Computed values

PBE+D3(BJ) run on HfSSe (P3m1) finished: computed smallest direct gap = 1.567 eV